Within r2SCAN, the 7 In atoms in amorphous In-Ga-Zn oxide (In:Ga:Zn = 1:3:6) (defect-free, quenched sample 6) (remark: not checked against measurements; a learned potential made the glass) is found to have a mean initial-state In 1s binding-energy shift (of the 4 bonded to 5 O, relative to the mean of all) of 0.14 eV and a mean initial-state In 1s binding-energy shift (of the 3 bonded to 6 O, relative to the mean of all) of -0.18 eV.